DFT results

Crystal, System, Method, Remark, Result
Rh(cyclo-CCHCHCHCH)(CO)₂* → Rh(CO)₂* + cyclo-CCHCHCHCH* on Rh(100), -, RPBE//rev-vdW-DF2, "an adsorbate's ring lies on the surface, and has nearly left its metal", activation barrier relative to the adsorbed reactant 0.62 eV
NH₂NH(ads) → NH₂N(ads) + H(ads) on the Ir(100) surface, -, optB88-vdW//rev-vdW-DF2, the same calculation in rev-vdW-DF2 missed its lab check, activation barrier relative to the adsorbed reactant 1.14 eV
CH₃CH₂I(ad) → CH₃CHI(ad) + H(ad) on EtCp/Mo(110) (EtCp precoverage 2.3 × 10¹⁴ cm⁻²), 1.75 nm² cell, rev-vdW-DF2, this method missed its lab check on clean surfaces' barriers; a reactant or product has no intact minimum; further bonds break past the saddle, activation barrier relative to the adsorbed reactant 1.04 eV
reaction Ru(cymene)(tmm)* → Ru(cymene)* + tmm* on Ru(0001) precovered with 1.9 tmm per nm², "1.59 nm² cell, cymene: p-cymene, tmm: trimethylenemethane", rev-vdW-DF2, "this method missed its lab check on clean surfaces' barriers; only an estimate, as no saddle converged", activation barrier relative to the adsorbed reactant 1.82 eV; transition-state energy referenced to the vapor-phase reactant 0.83 eV